{"compound": "trigonal Ag₂CaS₂", "space_group": "P3̄m1", "method": "DFT (r2SCAN)", "enthalpy of formation [eV atom⁻¹]": -1.04}
{"compound": "tetragonal Pb₂Au₂La", "space_group": "I4/mmm", "method": "MS0", "calculated VBM–CBM gap [eV]": 0.00}
{"compound": "tetragonal ScCuGeS₄", "space_group": "I4̄", "method": "PET-OMat-S (machine-learned potential)", "incompressibility [GPa]": 38}
{"compound": "MgHgTe2", "space_group": "Pmn21", "method": "r2SCAN-L", "cell volume per atom [Å3/atom]": 32.2}
{"compound": "TiAg", "space_group": "Pmma", "system": "-1.2% biaxial strain in the (010) plane", "method": "DFT (r2SCAN)", "unit cell dimension a [angstrom]": 4.603, "cell length b [angstrom]": 2.949, "unit cell dimension c [angstrom]": 5.010, "theoretical density [g/cm3]": 7.607, "average distance from each atom to its closest neighbor [angstrom]": 2.848, "smallest first-neighbour distance of silver [angstrom]": 2.843}
{"compound": "orthorhombic magnesium silicon nitride", "space_group": "Pna2₁", "system": "-2.4% strain applied along the [100] axis", "method": "DFT (r2SCAN)", "cell volume per atom [Å3/atom]": 10.5}
{"compound": "V5Fe", "space_group": "P4/mmm", "method": "hybrid DFT (HSE06)", "enthalpy of formation [eV atom⁻¹]": 0.07}
{"compound": "tetragonal ZnHg₂PbS₄", "space_group": "I4̄2m", "method": "DFT-PBEsol", "lowest optical phonon frequency at Γ (imaginary shown as negative) [cm⁻¹]": 21.82}
{"compound": "hexagonal Co₃Si", "space_group": "P6₃/mmc", "system": "(101̄0) biaxial strain, ε = +2%", "method": "TM", "N(E) within ~0.2 eV of EF [states/eV per atom]": 1.010, "total energy per atom referenced to zero strain [meV/atom]": 13.26, "⟨σ∥⟩ (tension positive) [GPa]": 10.10}
{"compound": "tetragonal Zn₂Au₂La", "space_group": "I4/mmm", "method": "HISS+SOC", "remark": "without LO-TO splitting", "ω_max(Γ) [cm⁻¹]": 160}
{"compound": "Li2PbGeS4", "space_group": "I-42m", "system": "+2.4% uniaxial strain along [001], other dimensions held", "method": "DD-r2SCANH", "calculated Eg^dir [eV]": 3.437}
{"compound": "trigonal VMoS₃Se", "space_group": "P3m1", "method": "HSE06+D3(BJ)", "largest local spin magnetic moment μ_spin [μ_B]": 1.039}
{"compound": "triclinic VTaZnO₆", "space_group": "P1", "method": "AM05", "remark": "doubtful: it includes the strain energy of another functional's geometry", "enthalpy of formation [eV atom⁻¹]": -2.23}
{"compound": "monoclinic Al₂Ga₂Sr₂TeS₇", "space_group": "Cm", "method": "DFT (r2SCAN)", "enthalpy of formation [eV atom⁻¹]": -1.45}
{"compound": "orthorhombic BiGaO₄", "space_group": "Cmmm", "system": "+4.5% shear deformation between [100] and [001]", "method": "DFT-PBEsol", "remark": "without LO-TO splitting", "ω_max(Γ) [cm⁻¹]": 677}
{"compound": "tetragonal In₅PtBa", "space_group": "P4/mmm", "method": "DFT (r2SCAN)", "N(E) within ~0.2 eV of EF [states/eV per atom]": 0.365}
{"compound": "MgMn2Se2Te", "space_group": "Imm2", "system": "on the lattice of MgZn2Se2Te", "method": "hybrid DFT (HSE06)", "average distance from each atom to its closest neighbor [angstrom]": 2.542, "Mn-site bond length averaged over the 4 nearest neighbours [angstrom]": 2.561}
{"compound": "orthorhombic lutetium(III) sulfide (Lu₂S₃)", "space_group": "Pnma", "system": "with the lattice vectors of Sb₂S₃", "method": "rVV10", "average distance from each atom to its closest neighbor [angstrom]": 2.727, "average Lu-site bond length (first coordination sphere) [angstrom]": 2.773}
{"compound": "rhombohedral scandium sesquiselenide (Sc₂Se₃)", "space_group": "R3̄", "method": "PET-OMat-S (machine-learned potential)", "remark": "without LO-TO splitting", "ω_max(Γ) [cm⁻¹]": 300}
{"compound": "trigonal Ge₁₁C₅", "space_group": "P3m1", "method": "PET-MAD-S 1.6 (machine-learned potential)", "lowest optical phonon frequency at Γ (imaginary shown as negative) [cm⁻¹]": -327.8}
{"compound": "orthorhombic copper germanium telluride (Cu₂GeTe₃)", "space_group": "Imm2", "system": "(010) biaxial strain, ε = +1%", "method": "r2SCAN+SOC", "N(E) within ~0.2 eV of EF [states/eV per atom]": 0.157, "total energy per atom referenced to zero strain [meV/atom]": 1.752, "⟨σ∥⟩ (tension positive) [GPa]": 1.026}
{"compound": "cubic Fe₄TiTa", "space_group": "F4̄3m", "method": "DFT-PBEsol", "incompressibility [GPa]": 137}
{"compound": "NaSrP", "space_group": "F-43m", "method": "PET-OMAD-S (machine-learned potential)", "enthalpy of formation [eV atom⁻¹]": -0.79}
{"compound": "orthorhombic LiNO₂", "space_group": "Imm2", "measured": "LiNO2 (phase not stated): formation enthalpy = -372.4 kJ/mol, or -0.9649 eV/atom (298 K)", "method": "MACE-MPA-0 (machine-learned potential)", "enthalpy of formation [eV atom⁻¹]": -1.05}
{"compound": "rhombohedral AuK₃Se₂", "space_group": "R3̄c", "method": "PBEsol+D3(BJ)", "enthalpy of formation [eV atom⁻¹]": -0.95}
{"compound": "tetragonal SrCs₂H₄", "space_group": "I4/mmm", "method": "hybrid DFT (HSE06)", "calculated Eg^dir [eV]": 3.854}
{"compound": "tetragonal Pt₂Zr", "space_group": "I4/mmm", "method": "r2SCAN+D3(BJ)+SOC", "N(E) within ~0.2 eV of EF [states/eV per atom]": 0.586, "average vF [10⁵ m/s]": 3.394}
{"compound": "orthorhombic Ni₅Mn", "space_group": "Cmmm", "system": "+1.12% shear deformation between [100] and [010]", "method": "MACE-MPA-0 (machine-learned potential)", "lowest optical phonon frequency at Γ (imaginary shown as negative) [cm⁻¹]": 159.3}
{"compound": "orthorhombic Ni₂AuCa₂", "space_group": "Immm", "method": "DFT (r2SCAN)", "resistivity ρ at 300 K [μΩ cm]": 13.8}
{"compound": "Ge2SnS2Te", "space_group": "P3m1", "method": "DFT-PBEsol", "calculated Eg^dir [eV]": 0.214}
{"compound": "tetragonal ZnMoNbTi", "space_group": "P4mm", "system": "-3% strain applied along the [001] axis", "method": "DFT-PBEsol", "remark": "without LO-TO splitting", "ω_max(Γ) [cm⁻¹]": 290}
{"compound": "orthorhombic MoGdN₃", "space_group": "Cmcm", "method": "hybrid DFT (HSE06)", "largest local spin magnetic moment μ_spin [μ_B]": 6.845}